Simulation summary

r2SCAN+rVV10 with HSE06 band edges gives a Ga vacancy in Ga4GeSb2Te in I-42m, #121 a zero phonon line (hole capture at charge -3) of 0.61 eV, a relaxation energy (hole capture at charge -3) of 0.09 eV, a mean phonon energy (hole capture at charge -3) of 18 meV, a lower bound on the Huang Rhys factor (hole capture at charge -3) of 5.0, a classical barrier to nonradiative capture (hole capture at charge -3) of 0.75 eV and an emission peak if radiative (hole capture at charge -3) of 0.52 eV. r2SCAN+rVV10 predicts that Cu2MoSe4 in P-42m, #111 has an exfoliation energy of 19.2 meV/Å², an exfoliation energy of 83 meV/atom, an exfoliation energy from a better stacking of 21.0 meV/Å² and a layer ionisation energy of 5.44 eV. DFT-r2SCAN predicts that silver indium tungstate(0 1 0) in P2/c, #13 (terminated by 4 O, with AgIn beneath) has an outer atoms move out from slab middle (O) of 0.01 Å. r2SCAN+rVV10 with HSE06 band edges predicts that a Ba-on-Mg antisite defect in Ba2MgAs2 in Cmc2_1, #36 (Δμ at the growth limit of lowest defect ΔHf) has a formation energy with Fermi level at valence band top (charge +2) of 1.93 eV, a formation energy with Fermi level at valence band top (charge +1) of 1.41 eV and a formation energy with Fermi level at valence band top (charge 0) of 1.13 eV.